Simulation summary

Within r2SCAN+U, rhombohedral InCrO3 [R-3, rhombohedral] (remark: without LO-TO splitting) is found to have a highest zone-center phonon frequency of 654 cm⁻¹. α-zinc metaphosphate was studied in r2SCAN (remark: without LO-TO splitting), where its highest zone-center phonon frequency equals 1260 cm⁻¹.